[HSE06 on r²SCAN+rVV10 geometries] 180° (010) wall between ferroelectric domains of Pca21 orthorhombic HfO₂, tetragonal mode keeps its sign, polar-layer registry shifted by half a unit cell, lattice strain of 0% in a and +1.5% in b, normal to the polar direction (remark: not checked against measurements): energy barrier for collective wall migration by one step (O remains in its cation tetrahedron) = 23.9 mJ/m²